Simulation summary

ZrFe6Si6 in Cmmm, +2.25% uniaxial strain along [1-100]; DFT-PBE (remark: doubtful); D(E) averaged from about 0.4 eV below to about 0.4 eV above EF: 0.828 states/eV per atom; largest single-site spin moment (m_max): 1.417 μ_B; strain energy per atom: 5.290 meV per atom; uniaxial stress (tension positive): 5.841 GPa
GeCSe₄ in No. 9; MACE-MPA-0 (machine-learned potential); min. optical phonon freq. at Γ (imag. as negative): 40.60 cm-1